Calculated properties

We ran r2SCAN (Freysoldt) on three-coordinated O vacancy next to the Sc dopant in the polar phase of HfO$_{2}$ (Δμ(O) = −3 eV) and found that its thermal trap depth of the first electron is 1.85 eV, its relaxation energy E$_{rel}$ of the first electron is 1.00 eV and its E$_{binding}$ is 0.860 eV.
We ran r²SCAN on TiMo$_{3}$ intermetallic (Pm$\bar{3}$n, cubic) and found that its calculated density is 8.78 g cm⁻³, its cohesive energy is 5.38 eV per atom and its Fermi-level density of states is 0.877 per eV per atom.